Computed values

compound & case & theory & remark & result \\
\hline
SiH3(NMe2) adsorbed on bare TiN(100) & molecular adsorption, coverage 0.86 nm⁻² & r2SCAN+rVV10 & - & total Bader charge summed over the adsorbate atoms, net of nuclear charge 0.10 e; adsorption-induced work function change -0.04 eV \\
H$_{2}$S on bare WC(0001) (W termination) & molecular adsorption, coverage 1.14 nm⁻² & r2SCAN+rVV10 & at best metastable, as a reacted form is lower in r2SCAN+rVV10 & total Bader charge summed over the adsorbate atoms, net of nuclear charge -0.31 e; adsorption-induced work function change -0.95 eV \\
atomic Cl adsorbed on Al-terminated θ-CuAl2(001) precovered with 2.7 Al per nm² & lateral cell area: 1.46 nm² & rev-vdW-DF2 & - & q$_{Bader}$(ads) -0.82 e; work function change upon adsorption, ΔΦ 0.37 eV; highest harmonic vibrational frequency of the adsorbate 310 cm^-1 \\
amorphous Al$_{2}$O$_{3}$ bearing 7.2 OH per nm², with adsorbed TiF$_{4}$ & molecular adsorption, coverage 0.90 nm⁻² & r2SCAN+rVV10 & partly dissociated, with a bond stretched by over 18%; one small patch, and a learned potential made the glass; the surface is metastable, as it has a lower form; a bond of the surface opens & total Bader charge summed over the adsorbate atoms, net of nuclear charge -0.27 e; adsorption-induced vacuum level shift 0.90 eV \\
Mo(CO)6 on F-terminated monoclinic HfO2(-111), 18.3 F per nm² & associative (non-dissociative) adsorption at 0.76 nm⁻² & r2SCAN+rVV10 & the surface is metastable, as it has a lower form; a bond of the surface opens & total Bader charge summed over the adsorbate atoms, net of nuclear charge 0.06 e; adsorption-induced vacuum level shift -0.54 eV \\
acetic acid adsorbed on bare α-quartz SiO2(0001), closed by siloxane bridges & molecular adsorption, coverage 0.70 nm⁻² & r2SCAN+rVV10 & - & total Bader charge summed over the adsorbate atoms, net of nuclear charge 0.00 e; adsorption-induced vacuum level shift -0.19 eV \\
NH$_{2}$ on clean β-Ga$_{2}$O$_{3}$(010) & molecular adsorption, coverage 0.73 nm⁻² & r2SCAN+rVV10 & the gap nearly closes, so it's sensitive to the cell and method; the surface is metastable, as it has a lower form & total Bader charge summed over the adsorbate atoms, net of nuclear charge -0.46 e; adsorption-induced vacuum level shift -0.30 eV; magnitude of the net Hirshfeld spin moment on the adsorbate 0.00 μB \\
Si(OEt)4 adsorbed on Mo(110), with half a layer of O in threefold hollows (2×1) & coverage 0.89 per nm², intact & r2SCAN+rVV10 & at best metastable, as a reacted form is lower in r2SCAN+rVV10 & total Bader charge summed over the adsorbate atoms, net of nuclear charge 0.02 e; adsorption-induced work function change -1.17 eV \\
SiH3 adsorbed on Si-terminated C54-TiSi2(111) & - & rev-vdW-DF2 & - & q$_{Bader}$(ads) -0.10 e; work-function difference between the surface with and without the adsorbate, one adsorbate per 1.36 nm² -0.15 eV; highest harmonic vibrational frequency of the adsorbate 2158 cm^-1 \\
SiCl2SiCl3 adsorbed on Si-terminated hexagonal MoSi2(10-11) & - & rev-vdW-DF2 & - & q$_{Bader}$(ads) -0.43 e; work-function difference between the surface with and without the adsorbate, one adsorbate per 1.07 nm² 0.63 eV; highest harmonic vibrational frequency of the adsorbate 555 cm^-1 \\
Ni(tmeda)(C2H4)Cl adsorbed on Ni(111) & tmeda: tetramethylethylenediamine & rev-vdW-DF2 & some starts fell apart, so it may be short-lived & q$_{Bader}$(ads) -0.35 e; work-function difference between the surface with and without the adsorbate, one adsorbate per 1.32 nm² -1.63 eV; highest harmonic vibrational frequency of the adsorbate 3048 cm^-1 \\
AlI$_{2}$ on the Al-terminated (100) surface of RuAl & - & rev-vdW-DF2 & - & q$_{Bader}$(ads) -1.00 e; work-function difference between the surface with and without the adsorbate, one adsorbate per 1.07 nm² 0.62 eV; highest harmonic vibrational frequency of the adsorbate 268 cm^-1 \\
OH adsorbed on Rh(111) precovered with 11.9 O per nm² & 1.01 nm² cell & rev-vdW-DF2 & - & q$_{Bader}$(ads) -0.34 e; work function change upon adsorption, ΔΦ -0.32 eV; highest harmonic vibrational frequency of the adsorbate 3533 cm^-1 \\
adsorbed CH$_{3}$CH$_{2}$CHCH on the Si-terminated (011) facet of PtSi (axes chosen so that b < a < c) & - & rev-vdW-DF2 & - & q$_{Bader}$(ads) -0.64 e; work-function difference between the surface with and without the adsorbate, one adsorbate per 1.58 nm² -0.36 eV; highest harmonic vibrational frequency of the adsorbate 3018 cm^-1 \\
tricarbonyl(2,3-dimethylbutadiene)ruthenium adsorbed on bare θ-TaN(0001), ending in Ta & molecular adsorption, coverage 1.12 nm⁻² & r2SCAN+rVV10 & the surface is metastable, as it has a lower form & total Bader charge summed over the adsorbate atoms, net of nuclear charge -4.36 e; adsorption-induced work function change -1.39 eV \\
adsorbed HCl on an isolated S-deficient MoS$_{2}$ monolayer, one out of every 16 upper-face S atoms being absent & molecular adsorption, coverage 0.72 nm⁻² & r2SCAN+rVV10 & - & total Bader charge summed over the adsorbate atoms, net of nuclear charge -0.05 e; adsorption-induced vacuum level shift 0.21 eV \\
CH$_{3}$C(CH$_{2}$)N on the Si-terminated (111) surface of CoSi$_{2}$ & - & rev-vdW-DF2 & - & q$_{Bader}$(ads) -1.27 e; work-function difference between the surface with and without the adsorbate, one adsorbate per 1.12 nm² -0.83 eV; highest harmonic vibrational frequency of the adsorbate 3040 cm^-1 \\
MoH adsorbed on Mo/N-terminated β-Mo2N(001) & - & rev-vdW-DF2 & - & q$_{Bader}$(ads) -0.24 e; work-function difference between the surface with and without the adsorbate, one adsorbate per 1.08 nm² -0.18 eV; highest harmonic vibrational frequency of the adsorbate 1467 cm^-1 \\
Ru(EtCp)2 adsorbed on Ru(0001) precovered with 1.3 (EtCp) per nm² & lateral cell area: 1.59 nm² & rev-vdW-DF2 & - & q$_{Bader}$(ads) -0.09 e; work function change upon adsorption, ΔΦ -0.61 eV; highest harmonic vibrational frequency of the adsorbate 3145 cm^-1 \\
AlClF adsorbed on the Al/Rh-terminated RhAl(110) surface & - & rev-vdW-DF2 & - & q$_{Bader}$(ads) 0.27 e; work-function difference between the surface with and without the adsorbate, one adsorbate per 1.01 nm² 0.51 eV; highest harmonic vibrational frequency of the adsorbate 562 cm^-1 \\
CH$_{3}$CH(CH$_{3}$)NCH adsorbed on the Al/Ni-terminated NiAl(110) surface & - & rev-vdW-DF2 & - & q$_{Bader}$(ads) -1.09 e; work-function difference between the surface with and without the adsorbate, one adsorbate per 0.94 nm² -0.84 eV; highest harmonic vibrational frequency of the adsorbate 3018 cm^-1 \\
SiHCl3 adsorbed on 4H-SiC(0001), with one OH on each top Si atom & coverage 1.02 per nm², intact & r2SCAN+rVV10 & an idealized termination & total Bader charge summed over the adsorbate atoms, net of nuclear charge 0.02 e; adsorption-induced vacuum level shift -0.30 eV \\
acetylacetone (enol) adsorbed on bare β-Si3N4(0001) & coverage 0.67 per nm², intact & r2SCAN+rVV10 & the surface is metastable, as it has a lower form; at best metastable, as a reacted form is lower in r2SCAN+rVV10 & total Bader charge summed over the adsorbate atoms, net of nuclear charge -0.42 e; adsorption-induced vacuum level shift -1.03 eV \\
ZnEt2 adsorbed on GaN(0001), with OH on three in four of the top Ga atoms and H2O on the rest & molecular adsorption, coverage 0.95 nm⁻² & r2SCAN+rVV10 & the slab has an unscreened polarization field; the surface is metastable, as it has a lower form & total Bader charge summed over the adsorbate atoms, net of nuclear charge 0.04 e; adsorption-induced vacuum level shift 0.44 eV \\
CH$_{3}$N(C)CH$_{2}$CH$_{2}$N(CH)CH$_{3}$ adsorbed on the Al/Co-terminated CoAl(110) surface & - & rev-vdW-DF2 & - & q$_{Bader}$(ads) -1.33 e; work-function difference between the surface with and without the adsorbate, one adsorbate per 0.91 nm² -1.54 eV; highest harmonic vibrational frequency of the adsorbate 3033 cm^-1 \\
HfNCl adsorbed on the Hf/N-terminated HfN(100) surface & - & rev-vdW-DF2 & - & q$_{Bader}$(ads) -0.90 e; work-function difference between the surface with and without the adsorbate, one adsorbate per 1.03 nm² 0.97 eV; highest harmonic vibrational frequency of the adsorbate 723 cm^-1 \\
cyclo[CH2CHCHCHCHCHCHCH] adsorbed on Cu(111) & - & rev-vdW-DF2 & - & q$_{Bader}$(ads) -0.41 e; work-function difference between the surface with and without the adsorbate, one adsorbate per 0.9 nm² -1.05 eV; highest harmonic vibrational frequency of the adsorbate 3032 cm^-1 \\
Al(CH$_{3}$)Br on the Al-terminated (110) surface of Al$_{3}$Ta & - & rev-vdW-DF2 & - & q$_{Bader}$(ads) -0.31 e; work-function difference between the surface with and without the adsorbate, one adsorbate per 1.4 nm² 0.12 eV; highest harmonic vibrational frequency of the adsorbate 3004 cm^-1 \\
SiH3SiH2 adsorbed on Ru/Si-terminated CsCl-type RuSi(110) & - & rev-vdW-DF2 & a bond is so stretched that an adsorbate may be little more than its pieces; some starts fell apart, so it may be short-lived & q$_{Bader}$(ads) 0.41 e; work-function difference between the surface with and without the adsorbate, one adsorbate per 0.97 nm² -0.01 eV; highest harmonic vibrational frequency of the adsorbate 2121 cm^-1 \\
amorphous InGaZnO$_{4}$ bearing 6.9 OH per nm², with adsorbed InCl$_{3}$ & molecular adsorption, coverage 0.86 nm⁻² & r2SCAN+rVV10 & partly dissociated, with a bond stretched by over 18%; one small patch, and a learned potential made the glass; the surface is metastable, as it has a lower form; a bond of the surface opens & total Bader charge summed over the adsorbate atoms, net of nuclear charge -0.07 e; adsorption-induced vacuum level shift 0.65 eV \\
CO adsorbed on Co/Si-terminated CoSi(100) precovered with 3.8 CO per nm² & lateral cell area: 1.56 nm² & rev-vdW-DF2 & - & q$_{Bader}$(ads) -0.21 e; work function change upon adsorption, ΔΦ 0.09 eV; highest harmonic vibrational frequency of the adsorbate 1993 cm^-1 \\
SiHCl$_{3}$ on hydroxylated bixbyite Y$_{2}$O$_{3}$(111) with 3.1 bridging OH per nm² & molecular adsorption, coverage 0.52 nm⁻² & r2SCAN+rVV10 & at best metastable, as a reacted form is lower in r2SCAN+rVV10 & total Bader charge summed over the adsorbate atoms, net of nuclear charge -0.06 e; adsorption-induced vacuum level shift 0.65 eV \\